Simulation summary

According to DFT (r2SCAN), CsCl-type AlPd has a depth of absorption at 30.4 nm by TDDFT of 18.6 nm, a depth of absorption at 58.4 nm by TDDFT of 10.7 nm, a reflectance at 30.4 nm by TDDFT of 0.78 % and a reflectance at 58.4 nm by TDDFT of 9.9 %.
At the DFT (r2SCAN) level, MnCu2S3 (space group Fdd2, #43) shows a depth of absorption at 30.4 nm by TDDFT of 46.1 nm, a depth of absorption at 58.4 nm by TDDFT of 12.8 nm, a reflectance at 30.4 nm by TDDFT of 0.27 % and a reflectance at 58.4 nm by TDDFT of 10.2 %.
At the DFT (r2SCAN) level, Ti2MnS6 (space group P-3m1, #164) shows a depth of absorption at 30.4 nm by TDDFT of 52.3 nm, a depth of absorption at 58.4 nm by TDDFT of 11.7 nm, a reflectance at 30.4 nm by TDDFT of 0.07 % and a reflectance at 58.4 nm by TDDFT of 20.1 %.
According to DFT (r2SCAN), CoFeB (space group Fmmm, #69) has a depth of absorption at 30.4 nm by TDDFT of 19.6 nm, a depth of absorption at 58.4 nm by TDDFT of 5.9 nm, a reflectance at 30.4 nm by TDDFT of 1.25 % and a reflectance at 58.4 nm by TDDFT of 28.7 %.